| compound | space group | system | method | surface energy [J/m2] |
|---|---|---|---|---|
| Sn2BiSbTe5 | Cm | (010) surface, 6.2 Å film | DFT (PBEsol) | 0.18 |